With DFT-PBE, we obtain for B2 Co1 Ni1 (010) (Pmc21, orthorhombic) (slab thickness = 11.7 Å) a surface energy of 2.2 J/m2.
Calculations on ordered ZnS0.5Se0.25Te0.25 (010) (Cm, monoclinic) (slab thickness = 10.1 Å) with PET-MAD-S 1.6+D3(BJ) (machine-learned potential) yield a surface energy of 0.6 J/m2.